Formula  Space group  Theory  Result
CrRuIr₂ intermetallic  Pmm2  DFT (r2SCAN)  maximum spin moment within an atomic sphere 2.23 μ_B
Mg2SnBi  P1  r2SCAN+rVV10  mean atomic volume 28.5 Å³ per atom